Simulation summary

harmonic transition-state theory on optB88-vdW//rev-vdW-DF2 gives the reaction Ru(Me-amd)2(CO)2* → Ru(CH3NC(CH3)NCH2)(Me-amd)(CO)2* + H* on Al-terminated RuAl(100) precovered with 1.9 CH3CH(CH2)CH3 per nm² (1.61 nm² cell, Me-amd: N,N'-dimethylacetamidinate) (remark: the same calculation in rev-vdW-DF2 missed its lab check on clean surfaces' barriers; may be too fast, as any rise to the separated fragments isn't counted) a 200 °C forward rate constant, log10(k/s⁻¹) of 0.7, a 300 °C forward rate constant, log10(k/s⁻¹) of 2.7 and a 400 °C forward rate constant, log10(k/s⁻¹) of 4.2.
harmonic transition-state theory on r2SCAN+rVV10//rev-vdW-DF2 gives the dissociation of adsorbed SiH₄ to adsorbed SiH₃ and H on Ru(101̄5) with 1.8 preadsorbed acetylacetonate ligands per nm² (1.69 nm² cell, acac: acetylacetonate) (remark: the same calculation in rev-vdW-DF2 missed its lab check on clean surfaces' barriers; an adsorbed state may be short-lived; it may split as it lands) a 200 °C forward rate constant, log10(k/s⁻¹) of 12.8, a 300 °C forward rate constant, log10(k/s⁻¹) of 12.8 and a 400 °C forward rate constant, log10(k/s⁻¹) of 12.8.
harmonic transition-state theory on optB88-vdW//rev-vdW-DF2 gives the elementary step Ir(CH₂CHCH₂)(CO)₃* → Ir(CO)₃* + CH₂CHCH₂* on Ir(111) at an O precoverage of 7.4 nm⁻² (lateral cell area: 1.61 nm²) (remark: the same calculation in rev-vdW-DF2 missed its lab check on clean surfaces' barriers; a ligand is bound by another atom than usual; an adsorbed state may be short-lived; the barrier may be far too high, as the path may not begin at the reactant's lowest pose; a lower path, on which other bonds change too, may exist; may be too fast, as any rise to the separated fragments isn't counted) a 200 °C forward rate constant, log10(k/s⁻¹) of -5.5, a 300 °C forward rate constant, log10(k/s⁻¹) of -2.4 and a 400 °C forward rate constant, log10(k/s⁻¹) of -0.2.
harmonic transition-state theory on RPBE//rev-vdW-DF2 gives the reaction NH3* + I* → NH2* + HI* on Mo(110) precovered with 6.2 I per nm² (1.12 nm² cell) (remark: the barrier may be too high, as the path starts above the reactants' lowest state) a log10(k_f/s⁻¹) at 200 °C, per site at unit coverages of -2.8, a log10(k_f/s⁻¹) at 300 °C, per site at unit coverages of -0.1, a log10(k_f/s⁻¹) at 400 °C, per site at unit coverages of 1.9 and a log10 of the reverse reaction rate per site in s⁻¹ at unit coverages and 300 °C of 13.1.
harmonic transition-state theory on rev-vdW-DF2 gives the formation of adsorbed Cp and SiI from adsorbed cyclo[CH(SiI)CHCHCHCH] on silicon-terminated C49-TiSi₂(021) (axis convention a < c < b) (remark: this method missed its lab check on barriers) a 200 °C forward rate constant, log10(k/s⁻¹) of 7.7, a 300 °C forward rate constant, log10(k/s⁻¹) of 8.8, a 400 °C forward rate constant, log10(k/s⁻¹) of 9.6 and a log10 of the reverse reaction rate per site in s⁻¹ at unit coverages and 300 °C of 7.1.
harmonic transition-state theory on r2SCAN+rVV10//rev-vdW-DF2 predicts that the reaction AlH(CH3)2* → Al(CH3)2* + H* on Al/Ni-terminated NiAl(110) precovered with 3.0 (EtCp) per nm² (1.64 nm² cell) (remark: the same calculation in rev-vdW-DF2 missed its lab check on clean surfaces' barriers; the layer rearranges into a higher form than its reference, and a lower one may exist) has a 200 °C forward rate constant, log10(k/s⁻¹) of 11.4, a 300 °C forward rate constant, log10(k/s⁻¹) of 11.7, a 400 °C forward rate constant, log10(k/s⁻¹) of 12.0 and a log10 of the reverse reaction rate per site in s⁻¹ at unit coverages and 300 °C of 11.7.
harmonic transition-state theory on optB88-vdW//rev-vdW-DF2 gives the reaction HfI4* + Si* → HfI3* + SiI* on Si-terminated HfSi(210) (axes b < c < a) (remark: the same calculation in rev-vdW-DF2 missed its lab check on barriers) a log10(k_f/s⁻¹) at 200 °C, per site at unit coverages of 6.4, a log10(k_f/s⁻¹) at 300 °C, per site at unit coverages of 7.5, a log10(k_f/s⁻¹) at 400 °C, per site at unit coverages of 8.2 and a log10 of the reverse reaction rate per site in s⁻¹ at unit coverages and 300 °C of 10.7.
harmonic transition-state theory on rev-vdW-DF2 gives the reaction Rh(Me-amd)(CO)2* → Rh(Me-amd)(CO)* + CO* on Rh(111) precovered with 7.6 CO per nm² (1.57 nm² cell, Me-amd: N,N'-dimethylacetamidinate) (remark: this method missed its lab check on clean surfaces' barriers; may be too fast, as any rise to the separated fragments isn't counted) a 200 °C forward rate constant, log10(k/s⁻¹) of 12.3, a 300 °C forward rate constant, log10(k/s⁻¹) of 12.6 and a 400 °C forward rate constant, log10(k/s⁻¹) of 12.8.
harmonic transition-state theory on r2SCAN+rVV10//rev-vdW-DF2 gives the reaction Ni(tmeda)Cl2* + SiCl3* → Ni(tmeda)Cl* + SiCl4* on Ni/Si-terminated NiSi(010) (axes b < a < c) (tmeda: tetramethylethylenediamine) (remark: the same calculation in rev-vdW-DF2 missed its lab check on barriers) a log10(k_f/s⁻¹) at 200 °C, per site at unit coverages of -7.5, a log10(k_f/s⁻¹) at 300 °C, per site at unit coverages of -4.0, a log10(k_f/s⁻¹) at 400 °C, per site at unit coverages of -1.5 and a log10 of the reverse reaction rate per site in s⁻¹ at unit coverages and 300 °C of 1.1.
harmonic transition-state theory on RPBE//rev-vdW-DF2 predicts that the reaction MoCl5* + SiI3* → MoCl4* + SiClI3* on Mo/Si-terminated tetragonal MoSi2(110) has a log10(k_f/s⁻¹) at 200 °C, per site at unit coverages of 1.8, a log10(k_f/s⁻¹) at 300 °C, per site at unit coverages of 3.8, a log10(k_f/s⁻¹) at 400 °C, per site at unit coverages of 5.2 and a log10 of the reverse reaction rate per site in s⁻¹ at unit coverages and 300 °C of 4.1.
harmonic transition-state theory on r2SCAN+rVV10//rev-vdW-DF2 predicts that the reaction Sc(MeCp)2* → Sc(MeCp)* + (MeCp)* on Sc/Si-terminated ScSi(010) (axes c < a < b) (remark: the same calculation in rev-vdW-DF2 missed its lab check on barriers; a much lower path may exist; DFT didn't follow the whole path) has a 200 °C forward rate constant, log10(k/s⁻¹) of -2.2, a 300 °C forward rate constant, log10(k/s⁻¹) of 0.5, a 400 °C forward rate constant, log10(k/s⁻¹) of 2.4 and a log10 of the reverse reaction rate per site in s⁻¹ at unit coverages and 300 °C of 6.8.
harmonic transition-state theory on r2SCAN+rVV10//rev-vdW-DF2 gives WF₆(ads) → WF₅(ads) + F(ads) on Si-terminated tetragonal WSi₂(112), N(CH₃)₂-precovered at 3.2 nm⁻² (lateral cell area: 1.24 nm²) (remark: the same calculation in rev-vdW-DF2 missed its lab check on clean surfaces' barriers; may be too fast, as any rise to the separated fragments isn't counted) a 200 °C forward rate constant, log10(k/s⁻¹) of 8.0, a 300 °C forward rate constant, log10(k/s⁻¹) of 8.7 and a 400 °C forward rate constant, log10(k/s⁻¹) of 9.3.